DFT results

At the DFT (PBE) level, Ca3MgF8 (Immm) shows a mean electronic dielectric constant ε_∞ of 2.073 and a polarization-averaged long-wavelength refractive index of 1.440.
According to DFT (PBEsol), tetragonal AlScN2 (P-4m2, #115) has a mean electronic dielectric constant ε_∞ of 5.989, a polarization-averaged long-wavelength refractive index of 2.447 and a refractive index difference n_e − n_o of 0.040.